According to DFT-r2SCAN, the (211) face of cubic ThAl₃ [#221] has a surface energy σ of 0.81 J m⁻².
At the DFT-r2SCAN level, the (210) surface of ScCo2Ge [Fm-3m] shows a surface energy σ of 2.01 J m⁻².